Simulation summary

Crystal & Case & Functional & Remark & Hirshfeld moment of Mo [μB] & Net spin moment [μB] \\
\hline
one Mo atom on free-standing pristine monolayer 1H-WSe2, at 4% biaxial tension & where it lands & r²SCAN+rVV10 & the spin state depends on the k-mesh & 3.86 & 4 \\